## HgZnTe2 in R3m, #160
MACE-MPA-0 (machine-learned potential) results
remark: without LO-TO splitting
ω_max(Γ): 168 cm-1

## TiHfWC3 in Imm2, #44
PBEsol+DMFT results
max. long-lived d moment (PM state): 0.000 μB
largest instantaneous d-shell magnetic moment: 1.500 μB
m*/m_band: 1.026

## CsK3S2 in P-4m2
MACE-MPA-0 (machine-learned potential) results
lowest optical-branch frequency at the BZ center (negative for an imaginary mode): 43.85 cm-1

## Ag2CdGeS4 in I-42m, #121, +1% uniaxial strain along [100]
B3LYP results
calculated minimum vertical band gap: 1.913 eV
measured: unstrained Ag2CdGeS4 (orthorhombic, Pna2_1, Pna21): band gap = 2.32 eV

## CaSn3PbS5 in Imm2, #44
HSE06 results
enthalpy of formation: -0.8 eV atom⁻¹

## LiZrPtIn in F-43m, #216, +2% biaxial strain in the (001) plane
MACE-MPA-0 (machine-learned potential) results
energy relative to the unstrained structure: 7.321 meV per atom
direction-averaged in-plane stress σip (positive for tension): 3.345 GPa

## In5P3AsSb in Cm
optB86b-vdW results
calculated bandgap: 0.0 eV

## TiIrRhIn in I-4m2, #119
r²SCAN results
volume: 16 Å³/atom